1. BaCuTeF (space group P4/nmm), free carriers (electrons): r2SCAN with spin–orbit coupling Seebeck coefficient α for a doping density of 1e+18/cm³ at 600 K -478 μV/K, Seebeck coefficient α for a doping density of 1e+19/cm³ at 600 K -283 μV/K, Seebeck coefficient α for a doping density of 1e+20/cm³ at 600 K -112 μV/K
2. LaBiO3 (space group R-3), valence-band holes: r2SCAN with spin–orbit coupling Seebeck coefficient α for a doping density of 1e+18/cm³ at 600 K 746 μV/K, Seebeck coefficient α for a doping density of 1e+19/cm³ at 600 K 547 μV/K, Seebeck coefficient α for a doping density of 1e+20/cm³ at 600 K 350 μV/K, Seebeck coefficient α for a doping density of 1e+21/cm³ at 600 K 161 μV/K
3. Cu2CdSiSeS3 (space group Cm), valence-band holes: r2SCAN with spin–orbit coupling (remark: The undoped crystal's own electrons and holes change the coefficient by 10 μV/K or more up to 10¹⁸ per cm³ at 900 K, and the second set's often at heavier doping and lower temperature too. Those values hang on the gap, and on giving electrons and holes the same relaxation time. r2SCAN usually makes a gap too narrow. HSE06 gives these bands a gap of 2.08 eV) Seebeck coefficient α for a doping density of 1e+18/cm³ at 600 K 757 μV/K, Seebeck coefficient α for a doping density of 1e+19/cm³ at 600 K 559 μV/K, Seebeck coefficient α for a doping density of 1e+20/cm³ at 600 K 364 μV/K, Seebeck coefficient α for a doping density of 1e+21/cm³ at 600 K 185 μV/K
4. orthorhombic CaCl2 (space group Pnnm), electrons: HSE06 with spin–orbit coupling Seebeck coefficient α for a doping density of 1e+18/cm³ at 600 K -600 μV/K, Seebeck coefficient α for a doping density of 1e+19/cm³ at 600 K -403 μV/K, Seebeck coefficient α for a doping density of 1e+20/cm³ at 600 K -220 μV/K, Seebeck coefficient α for a doping density of 1e+21/cm³ at 600 K -105 μV/K
5. Mg2Al2Te2Se3 (space group P-3m1), free carriers (electrons): r2SCAN with spin–orbit coupling Seebeck coefficient α for a doping density of 1e+18/cm³ at 600 K -598 μV/K, Seebeck coefficient α for a doping density of 1e+19/cm³ at 600 K -400 μV/K, Seebeck coefficient α for a doping density of 1e+20/cm³ at 600 K -211 μV/K, Seebeck coefficient α for a doping density of 1e+21/cm³ at 600 K -69 μV/K
6. BaCuSi2P3 (space group P21/m), valence-band holes: HSE06 with spin–orbit coupling Seebeck coefficient α for a doping density of 1e+18/cm³ at 600 K 564 μV/K, Seebeck coefficient α for a doping density of 1e+19/cm³ at 600 K 368 μV/K, Seebeck coefficient α for a doping density of 1e+20/cm³ at 600 K 187 μV/K, Seebeck coefficient α for a doping density of 1e+21/cm³ at 600 K 51 μV/K
7. Cd2Os(CN)6 (space group P-31m), free carriers (electrons): HSE06 with spin–orbit coupling Seebeck coefficient α for a doping density of 1e+18/cm³ at 600 K -558 μV/K, Seebeck coefficient α for a doping density of 1e+19/cm³ at 600 K -363 μV/K, Seebeck coefficient α for a doping density of 1e+20/cm³ at 600 K -191 μV/K, Seebeck coefficient α for a doping density of 1e+21/cm³ at 600 K -108 μV/K
8. Na2CdSn (space group P63/mmc), holes: HSE06 with spin–orbit coupling Seebeck coefficient α for a doping density of 1e+18/cm³ at 600 K 6 μV/K, Seebeck coefficient α for a doping density of 1e+19/cm³ at 600 K 8 μV/K, Seebeck coefficient α for a doping density of 1e+20/cm³ at 600 K 25 μV/K, Seebeck coefficient α for a doping density of 1e+21/cm³ at 600 K 53 μV/K
9. Sr3Ga3Ge2TaO14 (space group P321), holes: HSE06 with spin–orbit coupling Seebeck coefficient α for a doping density of 1e+18/cm³ at 600 K 794 μV/K, Seebeck coefficient α for a doping density of 1e+19/cm³ at 600 K 595 μV/K, Seebeck coefficient α for a doping density of 1e+20/cm³ at 600 K 397 μV/K, Seebeck coefficient α for a doping density of 1e+21/cm³ at 600 K 197 μV/K
10. alpha-BiNbO4, free carriers (electrons): r2SCAN with spin–orbit coupling Seebeck coefficient α for a doping density of 1e+18/cm³ at 600 K -747 μV/K, Seebeck coefficient α for a doping density of 1e+19/cm³ at 600 K -549 μV/K, Seebeck coefficient α for a doping density of 1e+20/cm³ at 600 K -352 μV/K, Seebeck coefficient α for a doping density of 1e+21/cm³ at 600 K -161 μV/K
11. LaGa3(BO3)4 (space group R32), free carriers (electrons): r2SCAN with spin–orbit coupling Seebeck coefficient α for a doping density of 1e+18/cm³ at 600 K -709 μV/K, Seebeck coefficient α for a doping density of 1e+19/cm³ at 600 K -511 μV/K, Seebeck coefficient α for a doping density of 1e+20/cm³ at 600 K -314 μV/K, Seebeck coefficient α for a doping density of 1e+21/cm³ at 600 K -125 μV/K
12. HgGaSbTe (space group R3m), free carriers (electrons): HSE06 with spin–orbit coupling Seebeck coefficient α for a doping density of 1e+18/cm³ at 600 K -90 μV/K, Seebeck coefficient α for a doping density of 1e+19/cm³ at 600 K -78 μV/K
13. wurtzite ZnSe, valence-band holes: HSE06 with spin–orbit coupling Seebeck coefficient α for a doping density of 1e+18/cm³ at 600 K 589 μV/K, Seebeck coefficient α for a doping density of 1e+19/cm³ at 600 K 393 μV/K, Seebeck coefficient α for a doping density of 1e+20/cm³ at 600 K 208 μV/K, Seebeck coefficient α for a doping density of 1e+21/cm³ at 600 K 76 μV/K
14. rock-salt InN (space group Fm-3m), valence-band holes: r2SCAN with spin–orbit coupling (remark: The undoped crystal's own electrons and holes change the coefficient by 10 μV/K or more up to 10¹⁹ per cm³ at 600 K and up to 10²⁰ at 900 K, and the second set's often at heavier doping and lower temperature too. Those values, of which some even have their sign reversed, hang on the gap, and on giving electrons and holes the same relaxation time. r2SCAN usually makes a gap too narrow. HSE06 gives these bands a gap of 0.96 eV) Seebeck coefficient α for a doping density of 1e+18/cm³ at 600 K 29 μV/K, Seebeck coefficient α for a doping density of 1e+19/cm³ at 600 K 566 μV/K, Seebeck coefficient α for a doping density of 1e+20/cm³ at 600 K 434 μV/K, Seebeck coefficient α for a doping density of 1e+21/cm³ at 600 K 236 μV/K
15. Ba2YInO5 (space group Cmc21), valence-band holes: r2SCAN with spin–orbit coupling (remark: The holes are so heavy that they may hop rather than move in bands, which the calculation assumes) Seebeck coefficient α for a doping density of 1e+18/cm³ at 600 K 816 μV/K, Seebeck coefficient α for a doping density of 1e+19/cm³ at 600 K 618 μV/K, Seebeck coefficient α for a doping density of 1e+20/cm³ at 600 K 421 μV/K, Seebeck coefficient α for a doping density of 1e+21/cm³ at 600 K 232 μV/K
16. InAsF6 (space group R-3), holes: r2SCAN with spin–orbit coupling (remark: The holes are so heavy that they may hop rather than move in bands, which the calculation assumes) Seebeck coefficient α for a doping density of 1e+18/cm³ at 600 K 841 μV/K, Seebeck coefficient α for a doping density of 1e+19/cm³ at 600 K 643 μV/K, Seebeck coefficient α for a doping density of 1e+20/cm³ at 600 K 444 μV/K, Seebeck coefficient α for a doping density of 1e+21/cm³ at 600 K 245 μV/K